Computed values

Compound; Space group; System; Functional; Remark; Result
Sc5AsTe5; C2/m, monoclinic; (20-1) facet, terminated by Sc over 3 Te; r2SCAN+rVV10; -; work function 3.98 eV
α-quartz SiO2; -; As-As pair (As_Si–As_Si); DFT-HSE06; the host may rearrange around As_Si–As_Si(0); "ε(+2/0) − E_v 2.83 eV; E_c − ε(+2/0) 4.95 eV"
monoclinic HfMo2O8; C2/c, monoclinic; substitutional Fe on the Hf site; DFT-HSE06; further charges may be stable; "ε(+2/-1) − E_v 0.46 eV; E_c − ε(+2/-1) 3.92 eV; ε(-1/-2) − E_v 3.51 eV; E_c − ε(-1/-2) 0.86 eV"
K3P6N11; P4132; S on N's site, site 12d at 0.12 0.2 0.45, in equilibrium with the phases into which the crystal would decompose; r2SCAN with HSE06 band edges; -; "E_f(q = +1, E_F = E_VBM) -0.16 eV; E_f(q = 0, E_F = E_VBM) 3.51 eV; E_f(q = -1, E_F = E_VBM) 6.83 eV; E_f(q = -2, E_F = E_VBM) 11.40 eV; E_f(q = -3, E_F = E_VBM) 15.62 eV"
V7Sn; I4/mmm, tetragonal; (001) facet, terminated by 2 V over 2 V and 2 V; DFT-r2SCAN; -; work function 3.84 eV
Cu5Si2S7; Cc, monoclinic; Cu–Si antisite pair, charge: 0; DFT-r2SCAN; -; formation energy of a close antisite pair 1.37 eV
weberite-type Y3TaO7; C2221, orthorhombic; excess electron self-trapped as a small polaron; DFT-r2SCAN; -; "self-trapping energy 0.84 eV; trap level below the conduction band edge 2.05 eV; strain energy of the distorted lattice 1.21 eV"
BaTa2O6; P-31m, trigonal; substitutional C on the O site; r2SCAN with HSE06 band edges; further charges may be stable; "ZPL energy for hole capture by the -1 charge state 3.05 eV; relaxation energy for hole capture in charge state -1 1.95 eV; mean phonon energy E_ph for capture of a hole by the -1 charge state 33 meV; ΔE_b (classical, nonradiative hole capture, q = -1) 0.16 eV; emission maximum assuming radiative hole capture by a center of charge -1 1.10 eV; emission linewidth at 300 K for hole capture by the -1 charge state 0.80 eV"
beta1-Cu3Al; Fm-3m; dilute W solute; DFT-r2SCAN; it replaces Cu; "E_sol at the solubility limit 1.69 eV; volume change of the host lattice 7.0 Å³ per solute atom"
NbCl4; C2/m, monoclinic; (20-1) facet, terminated by 3 Cl over Cl; r2SCAN+rVV10; -; isotropic surface stress f (tensile positive) 0.0 N/m
Sm3OsO7; Cmcm, orthorhombic; (101) facet, terminated by half a layer of O over O and O, from the bulk band edges; DFT-r2SCAN; 4f levels left out; VBM depth below vacuum 5.40 eV
RuMo2Se4; P-1, triclinic; substitutional S on the Se site, 2i site at (0.37, 0.63, 0.27), under the growth conditions most favorable for the defect; r2SCAN with HSE06 band edges; -; E_f(q = 0, E_F = E_VBM) 0.04 eV
Li5TlO4; P42/nmc, tetragonal; substitutional N on the O site, 8g site at (0.25, 0.64, 0.02), under growth conditions most favorable to the defect; r2SCAN with HSE06 band edges; -; formation energy with the Fermi level at midgap 4.76 eV
Y3Co3Al; Cmcm, orthorhombic; (010) facet, terminated by 2 Y over Co; DFT-r2SCAN; -; work function 2.41 eV
rutile NiF2; P42/mnm, tetragonal; (101) facet, terminated by F over Ni; r2SCAN+U; -; magnetization integrated within the sphere around each topmost Ni atom 1.71 Bohr magnetons
Ba3SiI2; Fddd, orthorhombic; (010) facet, terminated by Ba over BaSiI2, from the bulk band edges; r2SCAN+rVV10; -; VBM depth below vacuum 2.56 eV
monoclinic HfO2; -; Ca-Ca pair (Ca_Hf–Ca_Hf); PBE0; -; pairing energy (Ca_Hf^-2 + Ca_Hf^-2 ⇌ (Ca_Hf–Ca_Hf)^-4, energy cost of separating the pair) -0.77 eV
PbTi2O5; Pmmn; (001) surface, ending in Pb over 2 O and 2 Ti; DFT-r2SCAN; -; "lowest empty surface level below the bottom of the conduction band 0.59 eV; isotropic surface stress f (tensile positive) 1.0 N/m"
Cu; Fm-3m, cubic; titanium dissolved at low concentration; DFT-r2SCAN; it replaces Cu; "solution energy E_sol (elemental solute reference) 0.36 eV; E_sol at the solubility limit 0.81 eV; volume change of the host lattice 5.3 Å³ per solute atom; strongest impurity–vacancy binding energy (vacancy on a neighbouring site) 0.09 eV"
Cu2InAlTe4; I-4; -; r2SCAN+rVV10; -; "closest Cu–Te contact distance 2.56 Å; closest Al–Te contact distance 2.64 Å; closest In–Te contact distance 2.80 Å"
Y3ScAl4; P4/mmm, tetragonal; (101) facet, terminated by Al over Y and Al and, on the other side, terminated by Y over Al and Sc; DFT-r2SCAN; -; "γ_avg 1.45 J/m^2; half the trace of the mean surface stress tensor (tensile positive) 0.9 N/m"
Ag2GaAlS4; I-4, tetragonal; substitutional N on the S site; r2SCAN with HSE06 band edges; -; "acceptor ionization energy (0/-1) 0.85 eV; E_c − ε(0/-1) 1.86 eV"
In2Ta3Se6; P-6m2, hexagonal; -; r2SCAN+rVV10; -; heat of formation -0.78 eV per atom
MnFe3O5; Cmcm, orthorhombic; (132) facet, terminated by O (out of FeO) over Fe (out of FeO) and O; r2SCAN+U; -; "lowest empty surface level below the bottom of the conduction band 0.25 eV; isotropic surface stress f (tensile positive) 1.4 N/m"